formula & space group & case & theory & remark & result \\
\hline
Cu3Zr5 & No. 123 & +1.5% biaxial (001) strain at constant perpendicular cell length & r²SCAN & - & density of states N(E) averaged over approximately EF ± 0.2 eV 0.840 states/eV per atom; strain-induced change in total energy 6.060 meV atom⁻¹; average in-plane stress (tensile positive) 3.486 GPa \\
AgLa4Mg3 & No. 123 & - & HSE & - & density of states N(E) averaged over approximately EF ± 0.2 eV 0.705 states/eV per atom \\
Cu2SnCdO4 & No. 25 & - & GGA-PBEsol & - & density of states N(E) averaged over approximately EF ± 0.2 eV 0.345 states/eV per atom; spin polarization around the Fermi energy -1.36 %; largest on-site spin moment 0.424 μ_B \\
Ni7Pt2 & P-62m & - & HSE & doubtful: the cell isn't fully relaxed & density of states N(E) averaged over approximately EF ± 0.2 eV 0.350 states/eV per atom; spin polarization around the Fermi energy -33.66 %; largest on-site spin moment 1.035 μ_B \\